First-principles data

[PBE0-D3(BJ)] gas-phase reaction WCl6 + H2 → WHCl5 + HCl (remark: not checked against measurements): ΔH_rxn at 298 K = 70.2 kJ/mol, ΔS of reaction at T = 298 K and p = 1 bar = 59 J/(mol K)
[PW6B95-D3(BJ)//ωB97X-D3(BJ)] gas-phase reaction Ru(cyclo[CHCHCHCHN])(EtCp) + SiH(NH2)3 → RuH(EtCp) + Si(NH2)3(cyclo[NCHCHCHCH]), second reactant: a molecular model of a hydride on nitride; surface modeled: silicon nitride (remark: not checked against measurements): Δ_rH(298 K) = 195.6 kJ/mol
[CCSD(T)//PBE0-D3(BJ)] gas-phase reaction Y(OEt)3 → YH(OEt)2 + MeCHO (remark: not checked against measurements): ΔH_rxn at 298 K = 243.8 kJ/mol
[ωB97M-V//ωB97X-D3(BJ)] the gas-phase reaction Al(CH3)3 + Si(O)(OSiH3)2 → Al(OSi(CH3)(OSiH3)2)(CH3)2, second reactant: a molecular model of a silanone, which is an Si=O; surface modeled: silica (remark: not checked against measurements; the new group bends back onto the metal, which a surface may not allow): Δ_rH(298 K) = -370.2 kJ/mol, reaction free energy ΔG at 100 °C and 1 bar = -298.7 kJ/mol, reaction free energy ΔG at 200 °C and 1 bar = -280.1 kJ/mol, reaction free energy ΔG at 300 °C and 1 bar = -261.8 kJ/mol, reaction free energy ΔG at 400 °C and 1 bar = -243.8 kJ/mol
[CCSD(T)//ωB97X-D3(BJ)] the gas-phase protolysis Cu(Me-amd) + HCl → CuCl + HMe-amd, HMe-amd: N,N'-dimethylacetamidine, Me-amd: N,N'-dimethylacetamidinate (remark: the same calculation in ωB97M-V missed its lab check on transition metals' reaction enthalpies): Δ_rH(298 K) = -59.8 kJ/mol
[ωB97M-V//ωB97X-D3(BJ)] homogeneous gas reaction in which SnCl₄ and SiH₂Cl₂ swap ligands to yield SnHCl₃ and SiHCl₃ (remark: not checked against measurements): Δ_rH(298 K) = -27.3 kJ/mol, reaction free energy ΔG at 100 °C and 1 bar = -30.3 kJ/mol, reaction free energy ΔG at 200 °C and 1 bar = -31.5 kJ/mol, reaction free energy ΔG at 300 °C and 1 bar = -32.7 kJ/mol, reaction free energy ΔG at 400 °C and 1 bar = -34.1 kJ/mol
[PBE0-D3(BJ)//ωB97X-D3(BJ)] gas-phase oxidative addition WCp2 + SiH2Cl2 → WH(SiHCl2)Cp2 (remark: the same calculation in ωB97M-V missed its lab check on transition metals' reaction enthalpies; strong spin-orbit coupling is left out): Δ_rH(298 K) = -235.5 kJ/mol
[r2SCAN-D4//PBE0-D3(BJ)] the gas-phase reaction cyclo[CH(CH3)CH2CH2CH2CH2CH2] → cyclo[CH(CH3)CH2CH2CH2CHCH] + H2 (remark: not checked against measurements): Δ_rH(298 K) = 124.2 kJ/mol